Computed values

Formula & System & Theory & Remark & net GPC (Co, 100 °C) [atoms/nm²] & net GPC (Si, 100 °C) [atoms/nm²] \\
\hline
thermal ALD of CoSi$_2$ on Co/Si-terminated CoSi$_2$(110) from Co(Me-amd)2, then SiH$_4$, then H$_2$ & doses: 10 Pa for 2 s then 100 Pa for 10 s then 100 Pa for 10 s, with 5 s purges, Me-amd: N,N'-dimethylacetamidinate & a mean-field microkinetic model on rev-vdW-DF2 (worse than guessing on published processes) & this model missed its lab check; the model has no sink for the precursor's carbon, so any that stays limits growth; no growth of CoSi2, with solid Si3N4 favoured; that may be false, as this functional puts deposition too far uphill & 0.041 & 0.082 \\